First-principles data

Calculations on Fe2 Gd1 Ge2 (space group I4/mmm, #139) with PET-OMat-S (machine-learned potential) yield a single-crystal elastic constant C44 of 70.14 GPa, a Poisson's ratio (Voigt–Reuss–Hill average) of 0.287, a polycrystalline longitudinal elastic wave velocity v_l of 4.578 km s⁻¹, a S-wave velocity of the polycrystalline material of 2.502 km s⁻¹ and a θ_D from elastic constants of 326.3 K.

Calculations on Br2 I1 Rb1 Sn1 (space group P4/mmm, #123) with PET-OMAD-S (machine-learned potential) yield a single-crystal elastic constant C44 of 2.06 GPa.

Calculations on ordered Hf0.5Zr0.5N (space group P4/mmm, #123) with PET-OMat-S (machine-learned potential) yield a single-crystal elastic constant C44 of 102.0 GPa, a Poisson's ratio (Voigt–Reuss–Hill average) of 0.274, a polycrystalline longitudinal elastic wave velocity v_l of 6.374 km s⁻¹, a S-wave velocity of the polycrystalline material of 3.559 km s⁻¹ and a θ_D from elastic constants of 516.9 K.

With PBE, we obtain for Pt1 Ru3 (space group Pm-3m, #221) a single-crystal elastic constant C44 of 225.9 GPa, a Poisson's ratio (Voigt–Reuss–Hill average) of 0.238, a polycrystalline longitudinal elastic wave velocity v_l of 6.108 km s⁻¹, a S-wave velocity of the polycrystalline material of 3.584 km s⁻¹ and a θ_D from elastic constants of 488.9 K.